First-principles data

## monoclinic NaBiZrTiO6 (No. 8)
revPBE results
remark: doubtful: it includes the strain energy of another functional's geometry
energy of mixing from NaBiTi2O6 and NaBiZr2O6 in the C2/m structure: 1.470 meV/atom